Crystal, Space group, System, Method, Remark, Result, experiment
Al2GaAs2P, P3m1, -, PET-OMAD-S (machine-learned potential), -, ΔE_f -0.43 eV per atom, -
LiMg2Hg, Fm-3m, -, MACE-MPA-0 (machine-learned potential), -, average volume per atom 19.4 A^3/atom, -
MgZnO2, R-3m, +2% biaxial strain in the (0001) plane, revPBE+D3(BJ), -, average volume per atom 9.8 A^3/atom, -
simple cubic Si, -, "under biaxial strain of +2% in the (111) plane, other dimensions fixed", GGA-PBEsol, -, computed E_gap 0.00 eV, "unstrained Si (cubic, Fd-3m): band gap = 1.12 eV (298 K)"
Ge3Si3N8, R3, -0.8% biaxial strain parallel to (10-10), GGA-PBEsol, -, CBM effective mass 0.38 mₑ, -
SnPt2Se6, P-3m1, -, PBE+D3(BJ), -, "near-Fermi-level density of states (DOS, window half-width ≈ 0.2 eV) 0.168 states/eV per atom", -
CdHgSe2, P-4m2, +1% biaxial strain in the (001) plane, PBE+D3(BJ), -, E_strain 0.434 meV atom⁻¹; mean biaxial stress (tension positive) 0.301 GPa, -
Ba2ZrTiO6, Fm-3m, "+3% uniaxial strain along [001], other dimensions held", rigid-ion Morse (force field), -, E_strain 8.933 meV atom⁻¹; σ_uniaxial (tensile > 0) 6.522 GPa, -
TiZrS4, P4/nbm, initial space group P4/nbm, GFN1-xTB (tight binding), -, average volume per atom 18.5 A^3/atom, -
CrW3O12, Cm, at 5 gigapascals, GGA-PBEsol, -, computed E_gap 1.17 eV, -
ScGaN2, R-3m, "+1% biaxial strain in the (0001) plane, other dimensions held", GGA-PBEsol, -, computed smallest direct gap 2.729 eV, -
ZnBaO2, P3121, -0.75% biaxial strain parallel to (0001), rigid-ion Morse (force field), -, E_strain 0.659 meV atom⁻¹; mean biaxial stress (tension positive) -0.820 GPa, -
GaInScN3, P3m1, "ε_[1-100] = +2.25%, uniaxial", GGA-PBE, doubtful, static dielectric constant κ 13.9, -
Ga2InP3, Cmc21, "ε_[100] = -1%, uniaxial", GGA-PBE, -, d_max from Ga to its first coordination shell 2.414 Å; average transverse strain 0.213 %, -
Sn2ZrPb3O9, Cm, -, GGA-PBEsol, -, lowest optical-branch frequency at the BZ center (negative for an imaginary mode) -27.18 cm⁻¹, -
delta′-Ti2N, -, +1.5% biaxial strain parallel to (001), GGA-PBE, -, "near-Fermi-level density of states (DOS, window half-width ≈ 0.2 eV) 0.482 states/eV per atom; E_strain 7.477 meV atom⁻¹; mean biaxial stress (tension positive) 6.104 GPa", -
Sn2LaKO6, P4/mmm, +2.4% biaxial strain parallel to (001), r²SCAN, -, computed smallest direct gap 2.463 eV, -
Sn2S3Se, P21/m, -2.25% biaxial strain parallel to (001), DFT-LDA, -, computed E_gap 0.50 eV, -
Ga2Mg3O5Cl2, I4/mmm, -, r²SCAN+D3(BJ), -, computed E_gap 2.37 eV, -
CuAgCeGe2, I-4m2, -, GGA-PBE, -, lattice constant a 4.245 Å; lattice parameter c 10.70 Å; theoretical density 7.868 g/cm³; mean nearest-neighbor separation 2.664 Å; shortest center-to-vertex distance in the Ge coordination polyhedron 2.472 Å; d_max from Ge to its first coordination shell 2.564 Å, -
Ti3ZrO8, Cmmm, -, rigid-ion Morse (force field), -, average volume per atom 11.0 A^3/atom, -
Sn2CdZnO6, R3, -, PET-MAD-S 1.6+D3(BJ) (machine-learned potential), -, average volume per atom 12.0 A^3/atom, -
Sb4S3Se3, Pm, -0.5% uniaxial strain along [010], r²SCAN+D3(BJ), -, directional harmonic mean hole mass ⟨1/m_h*⟩⁻¹ 1.135 mₑ, -
Zn3SSeTe, Imm2, -, PET-OMat-S (machine-learned potential), without LO-TO splitting, highest optical phonon frequency at Γ 266 cm⁻¹, -